First-principles data

baddeleyite-type HfO2, complex of Cu in an interstitial position and In incorporated on the Hf sublattice, charge -1, spin 1/2, about C1 symmetry, nucleus: Hf with 7 O at 2.07 to 2.28 Å and 1 Cu at 2.69 Å, 2.69 Å from the atom with the most spin by DD-PBE0 on HSE06 geometries (remark: hardly checked against measurements for such a metal; this charge is never the stable one; the orbital term is left out, and may be large; the isotropic part lacks core polarization) → Hf-177 isotropic HFCC 0.36 MHz, ¹⁷⁷Hf anisotropic hyperfine parameter b (A∥ = a + 2b) 3.53 MHz